Computed values

With rev-vdW-DF2, we obtain for TiCu2Sn (space group P4/mmm) (on the lattice of TiCu2Ge) a DOS near EF (about ±0.2 eV) of 0.628 states/eV per atom and a mean Fermi speed of 3.493 10⁵ m/s.

Calculations on TiPtS3Te (space group P3m1, No. 156) with DFT-LDA yield a DOS near EF (about ±0.2 eV) of 0.492 states/eV per atom.

With r2SCAN meta-GGA, we obtain for Sc2HfS4 (space group Cmmm, No. 65) a DOS near EF (about ±0.2 eV) of 0.417 states/eV per atom.

With r2SCAN+rVV10, we obtain for VCr3B2 (space group Fmm2, No. 42) (+0.8% uniaxial deformation along [001]) a DOS near EF (about ±0.2 eV) of 0.743 states/eV per atom, a strain energy Es of 0.794 meV per atom and a uniaxial stress σ (positive in tension) of 3.465 GPa.